DFT results

HSE06 on r²SCAN+rVV10 geometries predicts that single-layer α-In2Se3-structured GaInSe3 with atomic planes Se/Ga/Se/In/Se from the bottom up (polar form with its fourfold metal at the bottom, uniform polarization reversal at fixed lattice) (remark: not checked against measurements; not at this method's own saddle) has a barrier for switching out of the polar form of 428.13 meV per 5-atom cell.